r2SCAN+U run on Ag5Co2F12 in #12 finished: formation energy = -1.62 eV per atom
r2SCAN+U run on CdV2(P2O7)2 in #2 finished: formation energy = -2.46 eV per atom
r2SCAN meta-GGA run on ZrPtSn in F-43m finished: formation energy = -1.15 eV per atom
r2SCAN meta-GGA run on GaGeO3 in #162 finished: formation energy = -1.82 eV per atom
r2SCAN meta-GGA run on Ba3SrIrO6 in #167 finished: formation energy = -2.45 eV per atom
r2SCAN+U run on manganese monouranate in #74 finished: formation energy = -2.85 eV per atom
r2SCAN meta-GGA run on erbium pyrosilicate in #12 finished: formation energy = -3.55 eV per atom
r2SCAN+rVV10 run on InTeSe in P21/c finished: formation energy = -0.39 eV per atom
r2SCAN meta-GGA run on Yb2Ni3B6 in #65 finished: formation energy = -0.53 eV per atom
r2SCAN+rVV10 run on NaCl-type scandium monobismuthide finished: formation energy = -0.86 eV per atom
r2SCAN+U run on La3MnGa5O14 in #150 finished: formation energy = -2.72 eV per atom
r2SCAN+rVV10 run on BaSr2As2 in #164 finished: formation energy = -1.35 eV per atom
r2SCAN+rVV10 run on ordered HgSe0.2S0.8 in #156 finished: formation energy = -0.20 eV per atom
r2SCAN meta-GGA run on K2AlF5·H2O in #63 finished: formation energy = -2.85 eV per atom
r2SCAN meta-GGA run on AgCrZrS4 in #74 finished: formation energy = -1.19 eV per atom
r2SCAN meta-GGA run on SrNbF7 in #11 finished: formation energy = -3.73 eV per atom